DFT results

At the WC level, Ti$_3$WAu$_2$ in #123 shows a density of states within about 0.2 eV of the Fermi level of 0.990 states/eV per atom and a spin polarisation near the Fermi level of 6.31 %.
At the LDA level, Ni3AgN in Pm-3m (+1.5% biaxial strain in the (001) plane) shows a net moment of 0.00 μB/atom.
At the HSE06+BSE level, Sr$_3$As$_2$O$_8$ in #166 shows a binding energy of the lowest direct exciton of 0.745 eV, an energy of the lowest bright exciton of 5.482 eV and a refractive index at 589 nm with excitons of 1.864.
At the MACE-MPA-0+D3(BJ) (machine-learned potential) level, K$_3$NaS$_4$O$_{10}$ in #6 shows an energy of formation of -1.81 eV/atom.